At the r2SCAN level, Zn5BeSSe5 [Pm] (remark: without LO-TO splitting) shows an ω_max(Γ) of 473 cm^-1. At the PET-MAD-S 1.6 (machine-learned potential) level, NiRaBr6 [R-3m] (remark: without LO-TO splitting) shows an ω_max(Γ) of 261 cm^-1. At the MACE-MPA-0+D3(BJ) (machine-learned potential) level, InSBr [Pmn2_1] (remark: without LO-TO splitting) shows an ω_max(Γ) of 319 cm^-1. At the BEEF-vdW level, HgMgS2 [I4_1/amd] (remark: without LO-TO splitting) shows an ω_max(Γ) of 251 cm^-1.